Simulation summary

When C2H5 adsorbed on Al-terminated Al3Ti(110) precovered with 10.7 C per nm² (1.4 nm² cell) is calculated with rev-vdW-DF2 (remark: the surface itself rearranges; the layer rearranges into a lower form than its reference; the layer has a lower arrangement that the search missed; may include a further rebuilding of the surface), the Δφ on adsorption is 0.12 eV and the harmonic ν_max of the adsorbate is 2979 cm⁻¹.